We ran r2SCAN meta-GGA on hexagonal WAl5 in P6322, #182 and found that its volume is 15.1 Å³ per atom.

When the (100) surface of CeCoGa in C2/m (no spin) is calculated with r2SCAN meta-GGA, the work function is 3.29 eV.

When tetragonal LaCdPO in P4/nmm, #129 is calculated with HSE06 hybrid DFT, the energy of formation is -1.89 eV per atom.

When Cd5Te4S in R3m is calculated with r2SCAN+rVV10, the energy of formation is -0.54 eV per atom.

When trigonal LaAlTeO6 in P-31c, #163 is calculated with HSE06 hybrid DFT, the theoretical least direct gap is 5.96 eV, the density is 5.58 g/cm³ and the energy above competing phases is -37 meV/atom.

We ran r2SCAN meta-GGA on tetragonal Zr2As3Se in P4/nmm, #129 and found that its energy of formation is -1.07 eV per atom.

When L21 Pd2HfIn is calculated with r2SCAN+rVV10, the bulk modulus is 166 GPa.

Experimentally, NdB6 (Pm-3m) has a work function of 3.31 eV (thermionic). We ran r2SCAN meta-GGA on a (211)-oriented surface of cubic neodymium hexaboride in Pm-3m, #221 and found that its work function is 4.22 eV.